DFT results

Crystal; Case; Theory; Remark; Result
near-interface V_N, Si3N4 on the polar faces of GaN; 6.0 Å into the GaN from interface 2, the N face, (000-1), of GaN against Si3N4, at a site bonded to 4 Ga; HISS; "one site in one model; a metastable level in HSE06; the same calculation in HSE06 missed its lab check"; "Et − Ev (+3/+2), GaN 0.78 eV; Et − Ev (+2/+1), GaN 0.75 eV"
interstitial H near the interface of Al2O3 on GaN(0001); 0.6 Å into the amorphous Al2O3 from interface 1, the Ga face, (0001), of GaN against Al2O3, bonded to 1 O at charge +1, bonded to 1 Al at charge -1; HSE06; "one site in one model; a metastable level; its depth differs with its charge; this method missed its lab check"; "Et − Ev (0/-1), GaN 1.09 eV; distance below the GaN CBM of the Fermi level at which charge states 0 and -1 have equal formation energy 2.12 eV; (0/-1) charge transition level above the a-Al2O3 VBM 1.59 eV; conduction band minimum of amorphous Al2O3 minus the (0/-1) charge transition level 3.85 eV"
interstitial H near the interface of pseudomorphic Al0.25Ga0.75N on GaN(0001); 2.7 Å into the GaN from interface 1, the Ga face, (0001), of GaN against Al0.25Ga0.75N, bonded to 1 Ga + 1 N at charge +1, bonded to 3 Ga at charge -1; TASK; "one site in one model; one charge is only metastable; the same calculation in HSE06 missed its lab check"; Et − Ev (+1/0), GaN 3.37 eV
near-interface V_O, SiO2 on the polar faces of GaN; 0.7 Å into the amorphous SiO2 from interface 1, the Ga face, (0001), of GaN against SiO2; r²SCAN; "one site in one model; one charge is only metastable; the same calculation in HSE06 missed its lab check"; Et − Ev (0/-1), GaN 2.66 eV
Ga DB backed by three N atoms near the GaN(0001)/Al2SiO5 interface; 0.8 Å into the GaN from interface 1, the Ga face, (0001), of GaN against Al2SiO5; HSE06; "one site in one model; one charge is only metastable; this method failed its lab check on Si and SiC"; "Et − Ev (0/-1), GaN 3.53 eV; distance below the GaN CBM of the Fermi level at which charge states 0 and -1 have equal formation energy -0.32 eV; (0/-1) charge transition level above the a-Al2SiO5 VBM 4.31 eV; conduction band minimum of amorphous Al2SiO5 minus the (0/-1) charge transition level 1.40 eV"